hybrid DFT (HSE06) run on (001)-oriented V₁₁Mo surface in #71, 12.6 Å thick film (remark: doubtful: it includes the strain energy of another functional's geometry) finished: surface energy = 2.8 J m-2
DFT (PBEsol) run on V₄HfTiO₁₀ in #38 finished: D(E) averaged from about 0.4 eV below to about 0.4 eV above E_F = 0.622 states/eV per atom, spin polarization near the Fermi level = 95.53 %, largest atomic spin magnetic moment = 1.498 μB
MS-B86bl run on (100)-oriented In₄PAs₂Sb surface in #121, 9.2 Å thick film (remark: doubtful: it includes the strain energy of another functional's geometry) finished: surface energy = 0.8 J m-2
hybrid DFT (HSE06) run on (110)-oriented fluorite-type radium difluoride surface, 9.0 Å thick film finished: ionization potential = 7.6 eV